Simulation summary

Q: What does DFT-r2SCAN give for Hf2MgN6Ti3 (C2/m, No. 12)?
A: The product of resistivity and electron mean free path along the least favourable axis is 21.3 ×10⁻¹⁶ Ω m².

Task: estimate the DFT-r2SCAN result for Co3Ti4W (P4/mmm, No. 123).
Answer: product of resistivity and electron mean free path along the least favourable axis 20.2 ×10⁻¹⁶ Ω m² and transport spin polarization 29 %

Q: What does DFT-r2SCAN give for BTaTi (Cmcm, No. 63)?
A: The product of resistivity and electron mean free path along the least favourable axis is 15.7 ×10⁻¹⁶ Ω m².

Task: estimate the DFT-r2SCAN result for CaCuGe3Sr (Fmmm, No. 69).
Answer: product of resistivity and electron mean free path along the least favourable axis 118 ×10⁻¹⁶ Ω m²

Q: What does DFT-r2SCAN give for Au4Cu3Mg (Pmma, No. 51)?
A: The product of resistivity and electron mean free path along the least favourable axis is 11.4 ×10⁻¹⁶ Ω m².

Task: estimate the DFT-r2SCAN result for Bi5In2O12 (C2/m, No. 12).
Answer: product of resistivity and electron mean free path along the least favourable axis 596 ×10⁻¹⁶ Ω m² and transport spin polarization -91 %

Task: estimate the DFT-r2SCAN result for ordered Hf0.5Ti2.5Ru2 (P4/mmm, No. 123).
Answer: product of resistivity and electron mean free path along the least favourable axis 34.8 ×10⁻¹⁶ Ω m²

Task: estimate the DFT-r2SCAN result for Cu2Ge4Sc3 (C2/m, No. 12).
Answer: product of resistivity and electron mean free path along the least favourable axis 34.1 ×10⁻¹⁶ Ω m²

Q: What does DFT-r2SCAN give for Al9Ca3Mg2 (Immm, No. 71)?
A: The product of resistivity and electron mean free path along the least favourable axis is 22.4 ×10⁻¹⁶ Ω m².

Q: What does r2SCAN+rVV10 give for Ag2Ba3 (I4/mmm, No. 139)?
A: The product of resistivity and electron mean free path along the least favourable axis is 22.3 ×10⁻¹⁶ Ω m².

Task: estimate the DFT-r2SCAN result for Ca3MgRh (C2/m).
Answer: product of resistivity and electron mean free path along the least favourable axis 28.7 ×10⁻¹⁶ Ω m²

Task: estimate the DFT-r2SCAN result for Bi2O6Pb (P4_2/mnm, No. 136).
Answer: product of resistivity and electron mean free path along the least favourable axis 57.5 ×10⁻¹⁶ Ω m²

Q: What does DFT-r2SCAN give for MoPdTa2 (P4/mmm, No. 123)?
A: The product of resistivity and electron mean free path along the least favourable axis is 9.24 ×10⁻¹⁶ Ω m².

Q: What does DFT-r2SCAN give for Ga2SrZn3 (C2/m, No. 12)?
A: The product of resistivity and electron mean free path along the least favourable axis is 23.7 ×10⁻¹⁶ Ω m².

Task: estimate the DFT-r2SCAN result for Bi2CaPd2 (P2_1/m, No. 11).
Answer: product of resistivity and electron mean free path along the least favourable axis 38.0 ×10⁻¹⁶ Ω m²

Task: estimate the DFT-r2SCAN result for InMg7 (I4/mmm, No. 139).
Answer: product of resistivity and electron mean free path along the least favourable axis 13.5 ×10⁻¹⁶ Ω m²